{"formula": "CoV", "sg": "Pm3̄m", "case": "-1% uniaxial strain along [110]", "xc": "MEAM (force field)", "average volume per atom [A^3/atom]": 11.3}
{"formula": "Mg₃Hg₃Se₄Te₂", "sg": "P3m1", "case": "at 2 GPa", "xc": "GGA-PBEsol", "average volume per atom [A^3/atom]": 28.4}
{"formula": "Pt₇Pd", "sg": "Fm3̄m", "xc": "TM", "average volume per atom [A^3/atom]": 15.0}
{"formula": "PtCuNi", "sg": "P3m1", "xc": "r²SCAN", "average volume per atom [A^3/atom]": 12.9}